gaseous AsOI2 (name: diiodooxoarsenic) was studied in binary-encounter-Bethe (BEB) theory on G0W0 levels//ωB97X-D3(BJ) (remark: not checked against measurements), where its electron-impact TICS at 70 eV equals 15.6 Å², its electron-impact TICS at 100 eV equals 14.5 Å², its electron-impact TICS at 200 eV equals 10.9 Å², its electron-impact TICS at 500 eV equals 6.11 Å² and its electron-impact TICS at 1000 eV equals 3.63 Å². Within binary-encounter-Bethe (BEB) theory on G0W0 levels//ωB97X-D3(BJ), gaseous TeCl(NHtBu) (name: (tert-butylamido)chlorotellurium) (remark: not checked against measurements) is found to have an electron-impact TICS at 70 eV of 23.1 Å², an electron-impact TICS at 100 eV of 22.0 Å², an electron-impact TICS at 200 eV of 16.9 Å², an electron-impact TICS at 500 eV of 9.67 Å² and an electron-impact TICS at 1000 eV of 5.80 Å².